Calculated properties

According to r2SCAN, HfNbCu2 [Pm-3m] has a magnetic moment of 0.00 μB per atom.
According to BEEF-vdW against the same mixture relaxed again, ScPdB [Pmmm] (compare: mixture) has a BEEF-vdW decomposition energy ΔE_d (compound minus competing-phase mixture) of 85 meV per atom.
At the r2SCAN level, LaFe2Ga6 [P4/mmm] shows a formation enthalpy of -0.24 eV/atom.
According to r2SCAN+rVV10, Ti2OSe2 [P4/mmm] has a magnetic moment of 0.00 μB per atom.